## NiSe4S2F2 in Cm
HSE06 results
remark: doubtful: it includes the strain energy of another functional's geometry
mixing energy relative to NiS6F2 and NiSe6F2 in the P-1 structure: 20.64 meV/atom